Computed values

SiO2 on the (0001) and (000-1) surfaces of 4H-SiC, model's only Si atom bonded to three C and one H in the 4H-SiC in a stack
functional: PBEsol on HSE06 geometries
remark: atoms' shifts narrowly missed their lab check; one small model of the interface; the frozen core made Si's shifts 12% too large in test molecules
initial-state Si 2p binding-energy shift (relative to the mean line inside the 4H-SiC): -0.48 eV